Calculated properties

monoclinic Mo7Ti in P2/m, No. 10
functional: DFT (PBE)
electronic density of states near the Fermi level (within about 0.2 eV): 0.557 states/eV per atom

WBiBr in P-6m2
functional: DFT-LDA
electronic density of states near the Fermi level (within about 0.2 eV): 0.797 states/eV per atom

TiSTe, isolated sheet, +3% uniaxial strain along a shortest lattice vector, other dimensions held
functional: r2SCAN meta-GGA
remark: doubtful
electronic density of states near the Fermi level (within about 0.2 eV): 0.224 states/eV per atom

tetragonal InAg2N2I in I-4m2, No. 119, +1.5% biaxial strain in the (001) plane, other dimensions held
functional: DFT (PBEsol)
electronic density of states near the Fermi level (within about 0.2 eV): 0.343 states/eV per atom
energy relative to the unstrained structure: 6.430 meV/atom
mean biaxial stress (tension positive): 3.977 GPa

rhombohedral Ga2SeTe2 in R-3m, No. 166
functional: r2SCAN+rVV10
electronic density of states near the Fermi level (within about 0.2 eV): 0.317 states/eV per atom

cubic VRb4S4 in P-43m, No. 215, +2% biaxial strain in the (110) plane
functional: DFT (PBE)
electronic density of states near the Fermi level (within about 0.2 eV): 0.584 states/eV per atom
degree of spin polarisation around EF: 100 %
max. atomic spin moment ms: 0.959 μ_B
energy relative to the unstrained structure: 1.672 meV/atom
mean biaxial stress (tension positive): 0.411 GPa

B2 TiCo in Pm-3m
functional: TPSS
electronic density of states near the Fermi level (within about 0.2 eV): 0.731 states/eV per atom
⟨vF⟩: 3.913 10⁵ m/s
max. atomic spin moment ms: 1.119 μ_B

orthorhombic SbBN2 in Pmma, No. 51
functional: r2SCAN+rVV10
electronic density of states near the Fermi level (within about 0.2 eV): 0.437 states/eV per atom